DFT results

HSE run on alpha-quartz SiO2 (space group P3221), pair made of Si-site Ge and an O interstitial (Ge_Si–O_i), charge +2, spin 1, about C1 symmetry, nucleus: O with 1 O at 1.22 Å, part of the defect and with the most spin finished: net p spin on the atom (in its PAW sphere) = 1.000 electrons